When an O atom (bonded to 1 In, 1 Ga and 2 Zn; 3.06 Å from the defect) at an O vacancy holding one H (charge +1; as H on metal; the missing O was bonded to 2 In and 1 Ga; nearest metals In at 2.1 Å, In at 2.2 Å, Ga at 2.9 Å, Zn at 3.8 Å and Zn at 4.1 Å) in low-density a-InGaZnO4 (ρ = 5.53 g/cm³) is calculated with r2SCAN (remark: such values missed their lab check; a learned potential made the glass), the quadrupole coupling C_Q of ¹⁷O is -1.14 MHz and the field-gradient asymmetry η is 0.71.